With r2SCAN meta-GGA, we obtain for I_Br (site 2 of 2) in Tl2InBiBr6 (space group R3, rhombohedral) (1-in-18 replacement) a substitution energy of 0.43 eV. Calculations on Pb_Ge in YCu6Ge2 (space group P4/mmm, tetragonal) (1-in-8 replacement) with SOGGA11 (remark: doubtful: it includes the strain energy of another functional's geometry) yield a substitution energy of 1.34 eV. Calculations on Hg substituting for Na in Cs2NaLi3As2 (space group Pm) (1 in 4) with HSE06 hybrid DFT yield a substitution energy of 0.67 eV. With PET-OMat-S (machine-learned potential), we obtain for a vanadium-for-Nb substitution in ordered Ta0.75Nb0.25Mo (space group P4/mmm, tetragonal) (1-in-4 replacement) a substitution energy of 0.27 eV. Calculations on Sc substituting for Zr in Zr6GaBi (space group Pm-3) (1 in 24) with MACE-MPA-0 (machine-learned potential) yield a substitution energy of 0.03 eV. Calculations on Ir substituting for Ca (site 1 of 2) in Ca3V2O8 (space group C2/m) (1 in 12) with GGA-PBEsol (remark: doubtful: the cell's symmetry or starting geometry may have kept it from a lower structure) yield a substitution energy of 8.53 eV. Calculations on Na_Pb (site 3 of 5) in Pb5SnS2Te4 (space group Pm, monoclinic) (1-in-10 replacement) with HSE06 hybrid DFT (remark: doubtful: it includes the strain energy of another functional's geometry) yield a substitution energy of -0.49 eV. Calculations on Ga_Zn (12-fold site) in Mg7YZn5 (space group C2, monoclinic) (1-in-10 replacement) with SOGGA (remark: doubtful) yield a substitution energy of -0.21 eV. Calculations on Sb_Te in ordered CdSe0.75Te0.25 (space group Amm2, orthorhombic) (1-in-4 replacement) with r2SCAN meta-GGA yield a substitution energy of 1.81 eV. Calculations on P substituting for Te (site 6 of 7) in Zr3TiSeTe7 (space group P3m1) (1 in 21) with rVV10 yield a substitution energy of 0.52 eV. Calculations on Mn_Cr in TaCr2 (space group Fd-3m, cubic) (1-in-16 replacement) with GGA-PBEsol yield a substitution energy of -0.14 eV. Calculations on Zn_Ti in A15 Ti3Au (1-in-24 replacement) with r2SCAN meta-GGA yield a substitution energy of 0.81 eV. Calculations on Co_Si (site 2 of 2) in α-SrSiO3 (1-in-6 replacement) with GGA-PBEsol (remark: doubtful) yield a substitution energy of 7.05 eV. Calculations on Bi substituting for Se (site 4 of 4) in In3Ga5Se4S4 (space group P3m1) (1 in 12) with DFT-LDA (remark: doubtful: it includes the strain energy of another functional's geometry) yield a substitution energy of 2.20 eV. Calculations on Mn substituting for Fe in Sr2FeGa3 (space group P63/mmc) (1 in 6) with GGA-PBEsol (remark: not the ground state) yield a substitution energy of -0.11 eV. Calculations on N_C (next to 4 Si) in GeSi2C2Sn (space group Pmm2, orthorhombic) (1-in-8 replacement) with DFT-LDA (remark: doubtful: it includes the strain energy of another functional's geometry) yield a substitution energy of -1.01 eV. Calculations on P_N in Ca4Pd2N (space group I4/mmm, tetragonal) (1-in-5 replacement) with HSE06 hybrid DFT yield a substitution energy of 0.70 eV. Calculations on Au_Pt in Cr3Si-type Mo3Pt (1-in-8 replacement) with vdW-DF-cx (remark: doubtful: it includes the strain energy of another functional's geometry) yield a substitution energy of 1.02 eV. With vdW-DF3-opt1, we obtain for S_Se (next to 3 Ta) in ZrTaSe4 (space group P-3m1, trigonal) (1-in-16 replacement) a substitution energy of -0.50 eV. Calculations on Sn_Sb (site 1 of 2) in Ga4PAs2Sb (space group P3m1, trigonal) (1-in-6 replacement) with r²SCAN+SOC (remark: doubtful: it includes the strain energy of another functional's geometry) yield a substitution energy of 0.58 eV. With GGA-PBEsol, we obtain for As substituting for Te in Cs2PdSeTe (space group Cm) (1 in 7) a substitution energy of 1.27 eV. Calculations on Cl substituting for O (site 1 of 2) in Zr4O (space group R-3) (1 in 6) with GGA-PBEsol (remark: doubtful: two programs disagree under PBEsol) yield a substitution energy of 4.29 eV. With r2SCAN meta-GGA, we obtain for Tl substituting for In in Ti5In2 (space group C2/m) (1 in 8) a substitution energy of 0.58 eV. With SOGGA11, we obtain for Bi substituting for Sn in Pd2CuSn (space group P4/mmm) (1 in 8) (remark: doubtful: it includes the strain energy of another functional's geometry) a substitution energy of 1.06 eV.